When Fe2 Ni1 Pt1 (space group I-4m2) is calculated with r2SCAN meta-GGA, the electronic density of states near the Fermi level (within about 0.2 eV) is 0.710 states/eV per atom, the ⟨vF⟩ is 3.499 10⁵ m/s, the spin polarization P close to the Fermi level is -62.70 % and the maximum local spin moment is 3.058 μB. When the (110) surface plane of Ga3 Rh1 Sc4 (space group P4/mmm) (7.0 Å thick film) is calculated with r2SCAN+SOC, the electronic density of states near the Fermi level (within about 0.2 eV) is 0.869 states/eV per atom. When Co2 Si1 Zn1 (space group Fm-3m) is calculated with vdW-DF-cx (remark: doubtful: the average over energy may be far from the value at the Fermi level itself, and can even change the other way), the electronic density of states near the Fermi level (within about 0.2 eV) is 0.690 states/eV per atom. When the (101) surface plane of Ca1 Ir3 Ti2 (space group P4/mmm) (8.7 Å thick film) is calculated with r2SCAN meta-GGA, the electronic density of states near the Fermi level (within about 0.2 eV) is 0.539 states/eV per atom. When the (110) surface of Mg2RhAu (space group P4/mmm) (13.7 Å film) is calculated with r2SCAN+D3(BJ)-ATM, the electronic density of states near the Fermi level (within about 0.2 eV) is 0.326 states/eV per atom. When the (010) surface plane of Bi1 Sb1 Sc2 (space group Pbcm) (10.8 Å thick film) is calculated with DFT (PBEsol), the electronic density of states near the Fermi level (within about 0.2 eV) is 0.232 states/eV per atom. We ran WC on Ru1 V8 (space group I4/mmm) and found that its electronic density of states near the Fermi level (within about 0.2 eV) is 1.246 states/eV per atom. When Nb2 Ti1 V1 (space group F-43m) is calculated with BEEF-vdW, the electronic density of states near the Fermi level (within about 0.2 eV) is 1.970 states/eV per atom and the ⟨vF⟩ is 3.450 10⁵ m/s. When the (010) surface of TaW2Mo (space group Immm) (6.7 Å film) is calculated with DFT-LDA, the electronic density of states near the Fermi level (within about 0.2 eV) is 0.983 states/eV per atom. When Ir1 Mg4 Pt1 Si2 (space group P-6m2) is calculated with DFT (PBEsol), the electronic density of states near the Fermi level (within about 0.2 eV) is 0.163 states/eV per atom, the Hill shear modulus is 72.36 GPa, the Hill-averaged Young's modulus is 178.9 GPa, the c11 is 258.3 GPa, the c12 is 114.2 GPa and the c13 is 40.47 GPa. When a (101) slab of Al3 Nb5 (approximately 11 Å thick, with Zr on the outermost Nb sites) is calculated with DFT-LDA, the electronic density of states near the Fermi level (within about 0.2 eV) is 0.899 states/eV per atom. When HfIr2Zn (space group Fm-3m) is calculated with optB86b-vdW, the electronic density of states near the Fermi level (within about 0.2 eV) is 0.120 states/eV per atom. We ran DFT (PBEsol) on a (110) slab of Ag1 La5 Zn4 (approximately 8 Å thick, with Cu on the outermost Ag sites) and found that its electronic density of states near the Fermi level (within about 0.2 eV) is 0.985 states/eV per atom. We ran DFT (PBEsol) on the (110) surface of RuIr4 (space group I4/m) (17.1 Å film) and found that its electronic density of states near the Fermi level (within about 0.2 eV) is 1.037 states/eV per atom. We ran r2SCAN+D3(BJ) on Br6 Cu1 Ru1 (space group C2/m) (remark: doubtful) and found that its electronic density of states near the Fermi level (within about 0.2 eV) is 0.512 states/eV per atom and its spin polarization P close to the Fermi level is 1.95 %. When the (001) surface of SrLaAu3 (space group Cmcm) (6.9 Å film) is calculated with HSE06 hybrid DFT, the electronic density of states near the Fermi level (within about 0.2 eV) is 0.603 states/eV per atom.